DD-RSH-CAM gives a neutral Ge vacancy in Ti3GeO8 in P-4m2 (48-atom cell) a computed gap between filled and empty levels of 3.030 eV, a net spin moment of the cell of 4 μB and a largest spin moment on one atom of 0.858 μB.
r²SCAN+SOC predicts that SrMg2Bi2 in P-1 has a computed gap between filled and empty levels of 0.098 eV.
WC gives Nb substituting for Ge in Cu2ZnGeTe4 in I-4 (1/4 substitution) (remark: doubtful: the moment doesn't fit the electron count, so bands are partly filled on this k-mesh) a computed gap between filled and empty levels of 0.000 eV.
HSE06 predicts that Ge substituting for Ga in La5Ru3Ga2 in I213 (1/8 substitution) has a computed gap between filled and empty levels of 0.000 eV.
HSEsol gives neutral O in an interstitial position in Mg2AgF5 in Cmcm (48-atom host supercell) a computed gap between filled and empty levels of 2.215 eV, a net spin moment of the cell of 2 μB and a largest spin moment on one atom of 1.201 μB.
HSE06+D3(BJ) gives a neutral Te self-interstitial in Mo4SSe6Te in P3m1 (48-atom host supercell) (remark: doubtful: the cells may differ in a second way, such as a distortion that only some of them made, so their differences needn't come from the stated change) a computed gap between filled and empty levels of 0.168 eV.
r2SCAN gives Sn substituting for Sb (site 1 of 3) in In3Al2As2Sb3 in R3m (11.1% Sn) (remark: doubtful: the moment doesn't fit the electron count, so bands are partly filled on this k-mesh) a computed gap between filled and empty levels of 0.000 eV.
r2SCAN predicts that Zr substituting for Mo in MgMoN2 in P63/mmc (1 in 8) has a computed gap between filled and empty levels of 0.000 eV.
r2SCAN predicts that Sc substituting for Sr (7-fold site) in Sr4HgPb2 in R-3m (1/16 substitution) (remark: doubtful: the moment doesn't fit the electron count, so bands are partly filled on this k-mesh) has a computed gap between filled and empty levels of 0.000 eV.
LDA predicts that neutral antisite Zn on the Hg sublattice (site 1 of 2) in HgZnSe2 in P1 (32-atom host supercell) has a computed gap between filled and empty levels of 0.071 eV.
TM gives MnHg15S16 in I-43m a computed gap between filled and empty levels of 0.000 eV.
HSE06 gives I substituting for Te (3-fold site) in Ru3Te8 in R-3 (1 in 24) a computed gap between filled and empty levels of 0.000 eV.
r²SCAN+rVV10 predicts that In substituting for Si in SiSb4Te7 in P-3m1 (1/4 substitution) has a computed gap between filled and empty levels of 0.000 eV.
WC gives a neutral Pb vacancy (site 5 of 5) in Pb7SnS6Se2 in P2/m (32-atom cell) a computed gap between filled and empty levels of 0.000 eV.
HSE06 predicts that Br substituting for P (site 1 of 2) in YPSe in Cm (1/10 substitution) has a computed gap between filled and empty levels of 0.000 eV.
PBEsol+U predicts that Cr substituting for Sn in rock salt tin monotelluride in Fm-3m (1/16 substitution) has a computed gap between filled and empty levels of 0.000 eV.